formula & symmetry & case & theory & remark & enthalpy of formation [eV atom⁻¹] \\
\hline
monoclinic Ti$_4$InPb & C2/m & 2 + 2 superlattice & TM & doubtful: it includes the strain energy of another functional's geometry & -0.16 \\